At the r2SCAN+rVV10 level, cubic calcium oxide (100) with a titanium disilicide (001) [Fddd] overlayer (remark: this method failed a lab check: work of separation) shows a work of interfacial separation of 0.91 J/m².
At the r2SCAN+rVV10 level, Sb(0001) on NiSi2(110) (fluorite structure) shows a work of separation (WoS) of 0.83 J/m², a Young's contact angle of 0 deg and an interfacial distance of 2.37 Å.
At the r2SCAN+rVV10 level, tetragonal diplatinum silicide (101) with a hexagonal manganese arsenide (10-10) overlayer shows a work of interfacial separation of 1.48 J/m², a shortest film–substrate distance of 2.50 Å and a contact potential difference Φ(MnAs) − Φ(Pt₂Si) of -0.14 eV.
At the r2SCAN+rVV10 level, zirconia(100) (polar orthorhombic hafnia structure) with a ruthenium(0001) overlayer (remark: this method failed a lab check: a work of adhesion's change between two substrates) shows a work of separation (WoS) of 1.82 J/m², a W_ad (capped at 2γ_metal) of 1.82 J/m² and a Young's contact angle of 116 deg.
According to r2SCAN+rVV10, hexagonal tungsten diselenide (0001) with a hexagonal praseodymium bromide (10-10) overlayer has a work of interfacial separation of 0.18 J/m², a shortest film–substrate distance of 3.50 Å and an interface dipole potential step ΔV of -0.05 eV.
According to r2SCAN+rVV10, I41/amd Mo2N(001) on Pm-3m RuAl(100) has a work of interfacial separation of 6.12 J/m², a shortest film–substrate distance of 2.04 Å and a contact potential difference Φ(Mo₂N) − Φ(RuAl) of -0.80 eV.
At the r2SCAN+rVV10 level, N-terminated tantalum nitride (11−21) (ε-TaN structure) with a chromium(110) overlayer shows a work of separation (WoS) of 3.66 J/m², a W_ad (capped at 2γ_metal) of 3.66 J/m², a Young's contact angle of 80 deg and an interfacial distance of 0.92 Å.
At the r2SCAN+rVV10 level, orthorhombic silver selenate (001) with a cubic Sc₃InN(100) overlayer (remark: this method failed a lab check: work of separation) shows a work of interfacial separation of 5.25 J/m².